Task: estimate the DFT-r2SCAN result for Nb₂W₃Ta₄ [P-3m1].
Answer: lowest q = 0 optical phonon frequency ν_opt (minus sign if imaginary) 92.41 cm^-1